| Crystal | System | Functional | Remark | Mean effective coordination number of Gd | Mean bond length of Gd [Å] | Mean Bader charge of Gd [e] | Shortest distance from Gd to Gd [Å] | Shortest distance from Gd to O vacancy [Å] | Mean change in the bond vectors far from the dopants [Å] |
|---|---|---|---|---|---|---|---|---|---|
| freestanding (001)-oriented antipolar Pbca HfO2 thin film with a thickness of 6 cation layers | Gd one cation layer below the outermost, 2 Gd-for-Hf substitution and 1 missing O per 52 Å² cell, nothing adsorbed, axes of the 10.0 × 5.2 × 5.0 Å cell | r2SCAN+rVV10 | not checked against measurements; includes a move of the O vacancy to the surface | 6.8 | 2.301 | 2.09 | 5.82 | 3.99 | 0.03 |